Calculated properties

r2SCAN on r2SCAN+rVV10 geometries gives a surface O atom (bonded to 6 Mg; 2.3 Å below the surface's top heavy atom; one of 12 alike) of hydroxylated (111)-oriented MgO slab with 13.1 bridged OH groups per nm² a ground-state partial charge on O from Bader analysis of -1.66 e and a Bader charge of O with the core hole (hole charge included) of -0.93 e.

r²SCAN predicts that hydrogen at an interstitial site next to the indium vacancy in indium gallium zinc oxide (InGaZnO$_4$) (space group P2/m, no. 10) (Ga and Zn ordered in rows, charge -2, on the In site with 6 O at 2.15 to 2.21 Å, atom: O with 1 H at 0.98 Å, 1 Zn at 2.03 Å and 2 In at 2.23 Å, 1.0 Å from the defect) has a ground-state q$_{Bader}$(O) of -1.30 e and a Δq$_{Bader}$(O) relative to the pristine bulk of -0.02 e.

r²SCAN predicts that Ti on Ge's site in rutile GeO2 (space group P42/mnm) (charge 0, atom: O with 2 Ge at 1.88 to 1.90 Å and 1 Ti at 1.93 Å, 1.9 Å from the defect) has a ground-state q$_{Bader}$(O) of -1.26 e and a Δq$_{Bader}$(O) relative to the pristine bulk of 0.03 e.

r²SCAN predicts that an oxygen interstitial in monoclinic zirconium(IV) oxide (space group P2$_1$/c, no. 14) (charge state -2) has a Bader atomic charge at a single O site (distance to defect centre: 0.0 Å) of -1.27 e, a 2-atom average of the Zr net atomic charge (Bader) at 2.1 Å from the defect center of 2.63 e, a Bader atomic charge at a single Zr site (distance to defect centre: 2.2 Å) of 2.65 e, a 2-atom average of the O net atomic charge (Bader) at 2.4 Å from the defect center of -1.29 e, a Bader atomic charge at a single O site (distance to defect centre: 2.5 Å) of -1.29 e and a 2-atom average of the O net atomic charge (Bader) at 2.6 Å from the defect center of -1.35 e.